Calculated properties

Within rev-vdW-DF2, an ordered monolayer of the carboxylic acid C3H6O2 (R-COOH → RCOO* + H*, R = ethyl, H* on a surface anion) on clean TiO₂ anatase (101) (coverage 3.45 molecules nm⁻², 2 per surface cell) (remark: this kind of calculation missed its lab check) is found to have a height of the monolayer's topmost atom above that of the uncoated surface, excluding hydrogen atoms of 3.4 angstrom.